compound, case, functional, remark, shortest nonbonded H···Cl distance between adsorbate H and surface Cl [Å]
"SiMe3(NEt2) adsorbed on Si(100)-(2×1), with one Cl on each dimer atom", 0.85 intact molecules per nm², r2SCAN+rVV10, "the gap nearly closes, so it's sensitive to the cell and method", 2.92